DFT results

r2SCAN predicts that Mn2EuSi2 in I4/mmm has a V/N of 18 Å^3/atom.
PBE predicts that anti-Ruddlesden-Popper Sr4P2O in I4/mmm has a V/N of 27 Å^3/atom.
r2SCAN gives Ni6WV in P4/mmm a V/N of 11 Å^3/atom.
r2SCAN gives Mo3W3K2Se6 in P-6 a V/N of 24 Å^3/atom.
r²SCAN+U gives Mn3Ni2O6 in C2 a V/N of 11 Å^3/atom.
r²SCAN+U predicts that Mn2CuF6 in P21/c has a V/N of 11 Å^3/atom.
r²SCAN+U predicts that MoTl2SiF6 in Fm-3m has a V/N of 18 Å^3/atom.
HSEsol predicts that Cs4Sb2Br3Cl9 in Cmm2 has a V/N of 33 Å^3/atom.